Computed values

crystal; space group; case; functional; remark; result; expt.
MgHf2Ni9; P4/mmm; +2.4% biaxial strain in the (001) plane, other dimensions held; DFT-PBEsol; -; "DOS within ~0.4 eV of EF 0.932 states/eV per atom; spin polarization near EF -16.90 %; largest atomic spin magnetic moment 0.313 μ_B; average in-plane normal stress (+ tensile, − compressive) 8.623 GPa"; -
BaNiGe2; Cmcm; -; MACE-MPA-0 (machine-learned potential); -; softest optical mode frequency at q = 0 (negative if unstable) 68.90 cm^-1; -
HgSiSe; P3m1; at 3 GPa; DFT-PBEsol; -; "lattice parameter a 3.626 Å; unit cell dimension c 5.365 Å; density 8.364 g/cm³; average nearest-neighbor distance 2.601 Å; shortest Se–neighbor distance in the first coordination shell 2.528 Å; maximum distance from Se to its first-shell neighbors 2.528 Å"; -
Au2SnSb; P4/mmm, tetragonal; -1.6% uniaxial strain along [110]; revTPSS; -; volume per atom 22.4 Å³ per atom; -
HgI; F-43m; at 0.5 GPa; rev-vdW-DF2; -; "DOS within ~0.2 eV of EF 0.803 states/eV per atom; ⟨vF⟩ 3.689 10⁵ m/s; ΔH relative to I4/mmm 360.2 meV per atom"; -
MgMnAu2; Fm-3m; -; hybrid DFT (HSE06); -; "DOS within ~0.2 eV of EF 0.280 states/eV per atom; spin polarization near EF -22.04 %; largest atomic spin magnetic moment 4.342 μ_B"; -
CH4N2Se; Pnma, orthorhombic; on the lattice of CH4N2S; HSE06+D3; doubtful; hole effective mass (harmonic mean over directions) 1.009 m₀; -
HfSSe; P63mc, hexagonal; +1.5% uniaxial strain along [1-100]; GW (G₀W₀@r2SCAN); -; computed bandgap energy 1.76 eV; -
Hf2TaTe6; C2/m; -; r2SCAN+rVV10; -; average distance from the Hf site to its 6 nearest neighbors 2.867 Å; -
CaNiPt3S5O3; Cm, monoclinic; -; hybrid DFT (HSE06); not the ground state; net magnetic moment μ 0.15 Bohr magnetons per atom; -
IrAgS4; P2/m, monoclinic; -; DFT-PBEsol; -; volume per atom 18.1 Å³ per atom; -
ordered AlP0.5As0.25Sb0.25; P3m1, trigonal; -; optPBE-vdW; without LO-TO splitting; highest Γ-point phonon frequency 418 cm^-1; -
ordered In0.6Ga0.4P0.4As0.6; Imm2, orthorhombic; -1.2% biaxial strain in the (010) plane; hybrid DFT (HSE06); -; "maximum distance from P to its first-shell neighbors 2.549 Å; strain component in the direction normal to (010) 0.938 %"; -
RhPt5; P4/mmm, tetragonal; -; r2SCAN-L; -; DOS within ~0.2 eV of EF 1.835 states/eV per atom; -
ordered Ge0.5Si0.5O2; I41md, tetragonal; +3% biaxial strain in the (001) plane; DFT-PBEsol; -; volume per atom 9.0 Å³ per atom; -
ordered In0.4Ga0.6N; R3m, rhombohedral; -; PET-MAD-S 1.6 (machine-learned potential); without LO-TO splitting; highest Γ-point phonon frequency 714 cm^-1; -
Zr4CuIn3; P4/mmm, tetragonal; -; r2SCAN+SOC; -; DOS within ~0.2 eV of EF 0.559 states/eV per atom; -
LiAl2IO6; R3, rhombohedral; -; hybrid DFT (HSE06); -; formation energy -1.92 eV/atom; -
ordered Na0.5Li0.5Sn2Cl5; I422, tetragonal; -; DFT (r2SCAN); -; effective mass of electrons 0.64 m₀; -
MnFeNiB; I-4, tetragonal; -; DFT-PBE; -; volume per atom 9.4 Å³ per atom; -
Cu7Cd; Fm-3m, cubic; at 10 GPa; GFN1-xTB (tight binding); -; volume per atom 13.0 Å³ per atom; -
HfRh2Al5; Cm, monoclinic; -; PET-OMAD-S (machine-learned potential); -; softest optical mode frequency at q = 0 (negative if unstable) 51.06 cm^-1; -
GeTe2; P41212, tetragonal; -; hybrid DFT (HSE06); -; computed bandgap energy 1.09 eV; GeTe2 (phase not stated): optical gap 0.82 eV (film, annealed at 100 °C, partly crystallised, Tauc plot)
Pt2Ni3Pb4; P3m1, trigonal; -; hybrid DFT (HSE06); -; volume per atom 18.8 Å³ per atom; -